Simulation summary

## MnGaSn (I4/mmm)
DFT (r2SCAN) results
shear modulus: 38.3 GPa
Young's modulus: 96.5 GPa
Poisson ratio: 0.26
density: 7.13 g/cm³
hydrostatic bulk modulus: 65.8 GPa
universal anisotropy index: 0.22